{"formula": "L12 TiIr3", "sg": "Pm-3m, no. 221", "case": "point defect Ag_{Ir}, 1 out of 24", "xc": "HSE06", "substitution energy E_sub [eV]": 1.87}
{"formula": "orthorhombic Cu2GeSe3", "sg": "Imm2, no. 44", "case": "point defect P_{Cu}, 1 out of 10", "xc": "PBEsol", "remark": "doubtful: it relaxed to a cell whose proportions differ from the given one's by over 8%", "substitution energy E_sub [eV]": 2.30}